Calculated properties

When PrMg(100) on NiSi(001) is calculated with r2SCAN+rVV10, the ideal work of separation is 3.22 J m-2, the minimum interfacial distance is 2.84 Å and the V_CPD is -2.07 eV.

When the HfS2 monolayer/Pt(111) interface is calculated with r2SCAN+rVV10 (remark: the sheet didn't stay whole), the rigid work of separation is 1.62 J m-2, the interlayer distance is 2.26 Å, the WF of the contact is 5.85 eV and the change in vacuum level upon adsorption of the 2D material is -0.385 eV.